First-principles data

an adlayer of NH2 on Si/Ti-terminated C54-TiSi2(131) (axes a < b < c), 1.11 nm² cell; rev-vdW-DF2 (remark: not checked against measurements); average formation energy per adsorbate with respect to NH3 and H2 gases, 0.9 adsorbates/nm² -1.11 eV; average formation energy per adsorbate with respect to NH3 and H2 gases, 3.6 adsorbates/nm² -0.99 eV; average formation energy per adsorbate with respect to NH3 and H2 gases, 5.4 adsorbates/nm² -0.91 eV; average formation energy per adsorbate with respect to NH3 and H2 gases, 7.2 adsorbates/nm² -0.79 eV; average formation energy per adsorbate with respect to NH3 and H2 gases, 9.0 adsorbates/nm² -0.72 eV; average formation energy per adsorbate with respect to NH3 and H2 gases, 10.9 adsorbates/nm² -0.59 eV
an adlayer of IrCp on Ir(211), 1.09 nm² cell; RPBE//rev-vdW-DF2 (remark: not checked against measurements); average formation energy per adsorbed species at 0.9 per square nanometre, referred to solid iridium and the gases CH4 and H2 5.22 eV; average formation energy per adsorbed species at 1.8 per square nanometre, referred to solid iridium and the gases CH4 and H2 5.35 eV; average formation energy per adsorbed species at 2.7 per square nanometre, referred to solid iridium and the gases CH4 and H2 5.71 eV; average formation energy per adsorbed species at 3.7 per square nanometre, referred to solid iridium and the gases CH4 and H2 6.29 eV
CH3C on Si-terminated t-MoSi2(112), 1.24 nm² of surface per periodic cell; r²SCAN+rVV10//rev-vdW-DF2 (remark: not checked against measurements; the surface itself rearranges); average formation energy per adsorbate with respect to CH4 and H2 gases, 4.8 adsorbates/nm² 1.73 eV; average formation energy per adsorbate with respect to CH4 and H2 gases, 5.6 adsorbates/nm² 1.80 eV; average formation energy per adsorbate with respect to CH4 and H2 gases, 6.5 adsorbates/nm² 1.89 eV; average formation energy per adsorbate with respect to CH4 and H2 gases, 7.3 adsorbates/nm² 1.98 eV; average formation energy per adsorbate with respect to CH4 and H2 gases, 8.9 adsorbates/nm² 2.24 eV
SiCl adlayer on the Si-terminated TaSi2(10-12) surface, 1.53 nm² of surface per periodic cell; RPBE//rev-vdW-DF2 (remark: not checked against measurements; the surface itself rearranges); mean formation energy per adsorbate at 5.2 per nm², referenced to SiH4(g), HCl(g) and H2(g) -0.98 eV; mean formation energy per adsorbate at 6.5 per nm², referenced to SiH4(g), HCl(g) and H2(g) -0.85 eV; mean formation energy per adsorbate at 10.5 per nm², referenced to SiH4(g), HCl(g) and H2(g) -0.32 eV; mean formation energy per adsorbate at 11.1 per nm², referenced to SiH4(g), HCl(g) and H2(g) -0.23 eV
atomic Co adlayer on Al/Co-terminated CoAl(110), 0.91 nm² of surface per periodic cell; RPBE//rev-vdW-DF2 (remark: not checked against measurements; lies above a mixture of thinner and denser layers in rev-vdW-DF2); integral formation energy per adsorbate at 8.8 nm⁻², Co(s) reference 0.48 eV; integral formation energy per adsorbate at 13.2 nm⁻², Co(s) reference 0.36 eV
an adlayer of BH on Ru(10-11), 0.93 nm² cell; r²SCAN+rVV10//rev-vdW-DF2; average formation energy per adsorbate with respect to BH3 and H2 gases, 1.1 adsorbates/nm² -2.63 eV; average formation energy per adsorbate with respect to BH3 and H2 gases, 4.3 adsorbates/nm² -2.54 eV; average formation energy per adsorbate with respect to BH3 and H2 gases, 7.6 adsorbates/nm² -2.36 eV; average formation energy per adsorbate with respect to BH3 and H2 gases, 9.7 adsorbates/nm² -2.27 eV; average formation energy per adsorbate with respect to BH3 and H2 gases, 11.9 adsorbates/nm² -2.21 eV; average formation energy per adsorbate with respect to BH3 and H2 gases, 15.1 adsorbates/nm² -2.13 eV
an adlayer of BH on Rh(211), 1.07 nm² cell; rev-vdW-DF2 (remark: the surface itself rearranges); average formation energy per adsorbate with respect to BH3 and H2 gases, 23.4 adsorbates/nm² -1.54 eV
CN adlayer on the Si-terminated NbSi2(10-12) surface, 1.53 nm² of surface per periodic cell; optB88-vdW//rev-vdW-DF2 (remark: not checked against measurements); mean formation energy per adsorbate at 0.7 per nm², referenced to CH4(g), NH3(g) and H2(g) 1.79 eV; mean formation energy per adsorbate at 2.6 per nm², referenced to CH4(g), NH3(g) and H2(g) 1.80 eV; mean formation energy per adsorbate at 3.9 per nm², referenced to CH4(g), NH3(g) and H2(g) 1.84 eV; mean formation energy per adsorbate at 5.2 per nm², referenced to CH4(g), NH3(g) and H2(g) 1.98 eV; mean formation energy per adsorbate at 6.5 per nm², referenced to CH4(g), NH3(g) and H2(g) 2.12 eV
an adlayer of N(CH3)2 on Si-terminated CoSi2(111), 1.12 nm² cell; r²SCAN+rVV10//rev-vdW-DF2 (remark: not checked against measurements); mean formation energy per adsorbate at 0.9 per nm², referenced to CH4(g), NH3(g) and H2(g) 1.00 eV; mean formation energy per adsorbate at 1.8 per nm², referenced to CH4(g), NH3(g) and H2(g) 1.05 eV; mean formation energy per adsorbate at 2.7 per nm², referenced to CH4(g), NH3(g) and H2(g) 1.09 eV; mean formation energy per adsorbate at 3.6 per nm², referenced to CH4(g), NH3(g) and H2(g) 1.13 eV; mean formation energy per adsorbate at 4.5 per nm², referenced to CH4(g), NH3(g) and H2(g) 1.31 eV; mean formation energy per adsorbate at 5.4 per nm², referenced to CH4(g), NH3(g) and H2(g) 1.55 eV
an adlayer of atomic C on Si-terminated PtSi(011) (axes b < a < c), 1.58 nm² cell; rev-vdW-DF2 (remark: not checked against measurements; the surface itself rearranges; lies above a mixture of thinner and denser layers in rev-vdW-DF2); average formation energy per adsorbate with respect to CH4 and H2 gases, 5.7 adsorbates/nm² 3.20 eV; average formation energy per adsorbate with respect to CH4 and H2 gases, 6.3 adsorbates/nm² 3.23 eV; average formation energy per adsorbate with respect to CH4 and H2 gases, 7.6 adsorbates/nm² 3.28 eV
adlayer of Cp on Ru/Si-terminated CsCl-type RuSi(110), 1.7 nm² of surface per periodic cell; rev-vdW-DF2 (remark: not checked against measurements); average formation energy per adsorbate with respect to CH4 and H2 gases, 4.1 adsorbates/nm² 5.55 eV; average formation energy per adsorbate with respect to CH4 and H2 gases, 4.7 adsorbates/nm² 5.89 eV
an adlayer of iPr-amd on Co/Si-terminated CoSi(100), 1.56 nm² cell, iPr-amd: N,N'-diisopropylacetamidinate; r²SCAN+rVV10//rev-vdW-DF2 (remark: not checked against measurements; the slab's lower magnetic state isn't used); mean formation energy per adsorbate at 0.6 per nm², referenced to CH4(g), NH3(g) and H2(g) 5.39 eV; mean formation energy per adsorbate at 1.3 per nm², referenced to CH4(g), NH3(g) and H2(g) 5.37 eV; mean formation energy per adsorbate at 1.9 per nm², referenced to CH4(g), NH3(g) and H2(g) 5.71 eV
F overlayer of adatoms on Al-terminated Al3Ti(110), 1.4 nm² of surface per periodic cell; RPBE//rev-vdW-DF2 (remark: not checked against measurements; the surface itself rearranges; may be far too high, as forms that rebuild the surface were set aside); mean formation energy per adsorbate at 15.0 per nm², against F2(g) -4.06 eV; mean formation energy per adsorbate at 18.6 per nm², against F2(g) -3.99 eV
Mo(111) surface with a 2,4-pentanedionate adlayer, 1.55 nm² cell, acac: acetylacetonate; RPBE//rev-vdW-DF2 (remark: not checked against measurements); mean formation energy per adsorbate at 0.6 per nm², referenced to CH4(g), H2O(g) and H2(g) 4.77 eV; mean formation energy per adsorbate at 1.9 per nm², referenced to CH4(g), H2O(g) and H2(g) 4.89 eV; mean formation energy per adsorbate at 2.6 per nm², referenced to CH4(g), H2O(g) and H2(g) 5.23 eV; mean formation energy per adsorbate at 3.2 per nm², referenced to CH4(g), H2O(g) and H2(g) 5.55 eV; mean formation energy per adsorbate at 3.9 per nm², referenced to CH4(g), H2O(g) and H2(g) 5.85 eV
adlayer of iPr-amd on Si-terminated NiSi2(111), 1.54 nm² cell, iPr-amd: N,N'-diisopropylacetamidinate; RPBE//rev-vdW-DF2 (remark: not checked against measurements); mean formation energy per adsorbate at 0.7 per nm², referenced to CH4(g), NH3(g) and H2(g) 8.51 eV; mean formation energy per adsorbate at 1.3 per nm², referenced to CH4(g), NH3(g) and H2(g) 8.62 eV; mean formation energy per adsorbate at 2.0 per nm², referenced to CH4(g), NH3(g) and H2(g) 9.61 eV; mean formation energy per adsorbate at 2.6 per nm², referenced to CH4(g), NH3(g) and H2(g) 9.32 eV
I overlayer of adatoms on Al-terminated Al3Ta(110), 1.4 nm² of surface per periodic cell; r²SCAN+rVV10//rev-vdW-DF2 (remark: not checked against measurements; at best metastable in rev-vdW-DF2); mean formation energy per adsorbate at 7.2 per nm², against I2(g) -1.40 eV